When the adsorbed CH3Br species on the N-terminated (10-11) facet of ε-phase TaN is calculated with detailed balance with unit sticking on optB88-vdW//rev-vdW-DF2 (remark: the same calculation in rev-vdW-DF2 missed its lab check on binding energies), the log10 of the rate constant for desorption in s⁻¹ at 200 °C is 1.6, the log10 of the rate constant for desorption in s⁻¹ at 300 °C is 3.9 and the log10 of the rate constant for desorption in s⁻¹ at 400 °C is 5.5.
When AlCp adsorbed on Al-terminated Al3Ta(110) is calculated with detailed balance with unit sticking on RPBE//rev-vdW-DF2 (remark: the same calculation in rev-vdW-DF2 missed its lab check on binding energies), the log10 of the rate constant for desorption in s⁻¹ at 200 °C is 10.7, the log10 of the rate constant for desorption in s⁻¹ at 300 °C is 11.6 and the log10 of the rate constant for desorption in s⁻¹ at 400 °C is 12.3.
We ran detailed balance with unit sticking on optB88-vdW//rev-vdW-DF2 on TaCl4 adsorbed on Si-terminated TaSi2(10-12) (remark: the same calculation in rev-vdW-DF2 missed its lab check on binding energies; some starts fell apart, so it may be short-lived) and found that its log10 of the rate constant for desorption in s⁻¹ at 200 °C is -6.3, its log10 of the rate constant for desorption in s⁻¹ at 300 °C is -2.1 and its log10 of the rate constant for desorption in s⁻¹ at 400 °C is 0.9.
We ran detailed balance with unit sticking on optB88-vdW//rev-vdW-DF2 on CH3NH2 adsorbed on Mo/N-terminated β-Mo2N(001) (remark: the same calculation in rev-vdW-DF2 missed its lab check on binding energies) and found that its log10 of the rate constant for desorption in s⁻¹ at 200 °C is 1.6, its log10 of the rate constant for desorption in s⁻¹ at 300 °C is 4.2 and its log10 of the rate constant for desorption in s⁻¹ at 400 °C is 6.0.
We ran detailed balance with unit sticking on rev-vdW-DF2 on PhEt adsorbed on Ru(10-15) (PhEt: ethylbenzene) (remark: this method missed its lab check on binding energies) and found that its log10 of the rate constant for desorption in s⁻¹ at 200 °C is -10.5, its log10 of the rate constant for desorption in s⁻¹ at 300 °C is -5.5 and its log10 of the rate constant for desorption in s⁻¹ at 400 °C is -2.0.
We ran detailed balance with unit sticking on r2SCAN+rVV10//rev-vdW-DF2 on SiH3N(CH3)2 adsorbed on the Si-terminated C54 TiSi2(111) surface (remark: the same calculation in rev-vdW-DF2 missed its lab check on binding energies; some starts fell apart, so it may be short-lived) and found that its log10 of the rate constant for desorption in s⁻¹ at 200 °C is 6.8, its log10 of the rate constant for desorption in s⁻¹ at 300 °C is 8.8 and its log10 of the rate constant for desorption in s⁻¹ at 400 °C is 10.1.
We ran detailed balance with unit sticking on r2SCAN+rVV10//rev-vdW-DF2 on cyclo-C(CH2)CHCHCHCH adsorbed on the Al/Sc-terminated Al3Sc(111) surface (remark: the same calculation in rev-vdW-DF2 missed its lab check on binding energies) and found that its log10 of the rate constant for desorption in s⁻¹ at 200 °C is -9.3, its log10 of the rate constant for desorption in s⁻¹ at 300 °C is -4.6 and its log10 of the rate constant for desorption in s⁻¹ at 400 °C is -1.3.
When SiHCl3 adsorbed on Ir(111) is calculated with detailed balance with unit sticking on optB88-vdW//rev-vdW-DF2 (remark: the same calculation in rev-vdW-DF2 missed its lab check on binding energies; some starts fell apart, so it may be short-lived), the log10 of the rate constant for desorption in s⁻¹ at 200 °C is 10.4, the log10 of the rate constant for desorption in s⁻¹ at 300 °C is 11.2 and the log10 of the rate constant for desorption in s⁻¹ at 400 °C is 11.8.
When CH2NH adsorbed on Al-terminated γ-TiAl(110) is calculated with detailed balance with unit sticking on r2SCAN+rVV10//rev-vdW-DF2 (remark: the same calculation in rev-vdW-DF2 missed its lab check on binding energies; the slab's lower magnetic state isn't used), the log10 of the rate constant for desorption in s⁻¹ at 200 °C is -0.5, the log10 of the rate constant for desorption in s⁻¹ at 300 °C is 2.7 and the log10 of the rate constant for desorption in s⁻¹ at 400 °C is 4.9.
We ran detailed balance with unit sticking on r2SCAN+rVV10//rev-vdW-DF2 on surface-bound cyclo[CH(SiI3)CHCHCHCH] on the Si-terminated RhSi(011) slab (MnP-type bulk cell with b < a < c) (remark: the same calculation in rev-vdW-DF2 missed its lab check on binding energies) and found that its log10 of the rate constant for desorption in s⁻¹ at 200 °C is -2.3, its log10 of the rate constant for desorption in s⁻¹ at 300 °C is 1.6 and its log10 of the rate constant for desorption in s⁻¹ at 400 °C is 4.3.
We ran detailed balance with unit sticking on optB88-vdW//rev-vdW-DF2 on HI adsorbed on Si-terminated TiSi(210) (axes b < c < a) (remark: the same calculation in rev-vdW-DF2 missed its lab check on binding energies) and found that its log10 of the rate constant for desorption in s⁻¹ at 200 °C is 8.0, its log10 of the rate constant for desorption in s⁻¹ at 300 °C is 9.2 and its log10 of the rate constant for desorption in s⁻¹ at 400 °C is 10.0.
When CH3C(CH2)CH3 adsorbed on Al-terminated θ-CuAl2(001) is calculated with detailed balance with unit sticking on rev-vdW-DF2 (remark: this method missed its lab check on binding energies), the log10 of the rate constant for desorption in s⁻¹ at 200 °C is 7.5, the log10 of the rate constant for desorption in s⁻¹ at 300 °C is 9.3 and the log10 of the rate constant for desorption in s⁻¹ at 400 °C is 10.4.
We ran detailed balance with unit sticking on rev-vdW-DF2 on CO2 adsorbed on Co(0001) (remark: this method missed its lab check on binding energies) and found that its log10 of the rate constant for desorption in s⁻¹ at 200 °C is 12.5, its log10 of the rate constant for desorption in s⁻¹ at 300 °C is 12.6 and its log10 of the rate constant for desorption in s⁻¹ at 400 °C is 12.7.
We ran detailed balance with unit sticking on RPBE//rev-vdW-DF2 on CH2CNH adsorbed on Si-terminated NiSi2(111) (remark: the same calculation in rev-vdW-DF2 missed its lab check on binding energies) and found that its log10 of the rate constant for desorption in s⁻¹ at 200 °C is 7.4, its log10 of the rate constant for desorption in s⁻¹ at 300 °C is 9.3 and its log10 of the rate constant for desorption in s⁻¹ at 400 °C is 10.7.
We ran detailed balance with unit sticking on optB88-vdW//rev-vdW-DF2 on MoO2F2 on the (321) surface of molybdenum (remark: the same calculation in rev-vdW-DF2 missed its lab check on binding energies; some starts fell apart, so it may be short-lived) and found that its log10 of the rate constant for desorption in s⁻¹ at 200 °C is -36.0, its log10 of the rate constant for desorption in s⁻¹ at 300 °C is -26.5 and its log10 of the rate constant for desorption in s⁻¹ at 400 °C is -19.9.
We ran detailed balance with unit sticking on r2SCAN+rVV10//rev-vdW-DF2 on BH3 on the (211) surface of rhodium (remark: the same calculation in rev-vdW-DF2 missed its lab check on binding energies; the slab's lower magnetic state isn't used) and found that its log10 of the rate constant for desorption in s⁻¹ at 200 °C is -16.0, its log10 of the rate constant for desorption in s⁻¹ at 300 °C is -10.3 and its log10 of the rate constant for desorption in s⁻¹ at 400 °C is -6.3.